Calculated properties

- amorphous InGaZnO4 (cooled at 3 K/ps), O atom (neighbours Ga at 1.90 Å (which has 4 O), Zn at 1.99 Å (4 O), Zn at 2.19 Å (5 O), In at 2.25 Å (6 O)), defect-free, quenched sample 2, 1 eV broadening, energy scale calibrated to ZnO's measured peak: r2SCAN with a full core hole (remark: not checked against measurements; a learned potential made the glass) X-ray absorption cross-section σ at O K-edge peak 1 of 2 1.07 Mb, σ_peak (O K-edge, 2nd of 2 peaks) 1.07 Mb